Computed values

[PBEsol] Ti₃HfIn₂ in P4/mmm: bulk modulus B = 109 GPa
[PBEsol] Mn₅Pd in P4/mmm (remark: doubtful): bulk modulus B = 164 GPa
[SevenNet-l3i5 (machine-learned potential)] Hf₂ZrNbN₄ in Pmmm: bulk modulus B = 272 GPa
[PBEsol] Li4PbSb2 in R-3m: bulk modulus B = 34 GPa
[PET-OMAD-S (machine-learned potential)] Si₃C in P31m: bulk modulus B = 133 GPa
[rVV10] Hf2TiSe6 in R-3: bulk modulus B = 36 GPa
[MACE-MPA-0 (machine-learned potential)] Ca₂GdO₃ in P3̄m1 (remark: not the ground state): bulk modulus B = 103 GPa
[HSE06] Sr₂AuO₄ in I4/mmm: bulk modulus B = 122 GPa
[rVV10] Ga₄BiSb₃ in I4mm: bulk modulus B = 31 GPa
[PBEsol] Bi₁₂SnO₂₀ in I23: bulk modulus B = 58 GPa
[PET-OMAD-S+D3(BJ) (machine-learned potential)] AgCuCdGeSe3S in P1: bulk modulus B = 66 GPa
[PBEsol] Sc₂Sn₂O₇ in C2/m: bulk modulus B = 117 GPa
[PBEsol] VRu₅ in Cmmm: bulk modulus B = 314 GPa
[PBEsol] Cd₂Zn₃Al in R3̄m: bulk modulus B = 68 GPa
[PBEsol] Nb₄N₃ in R3̄m: bulk modulus B = 288 GPa
[PBEsol] TiAlN₂ in I4₁/amd: bulk modulus B = 276 GPa